Computed values

| Compound | System | Theory | Remark | Binding energy (positive if bound) relative to interstitial H 4.9 Å into the amorphous InGa3Zn2O8 (Fermi level at the VBM of amorphous InGa3Zn2O8) [eV] | Binding energy (positive if bound) relative to interstitial H 4.9 Å into the amorphous InGa3Zn2O8 (Fermi level at mid-gap of amorphous InGa3Zn2O8) [eV] |
|---|---|---|---|---|---|
| C replacing O, plus added H, near the interface of an amorphous HfO2 layer on amorphous InGa3Zn2O8 | 1.9 Å into the a-InGa3Zn2O8 from interface 1 | HSE06 | one site in one model; includes a wider rearrangement of the stack; an unsure charge correction; the passivant doesn't stay bonded at the defect; not checked against measurements | -0.39 | -0.39 |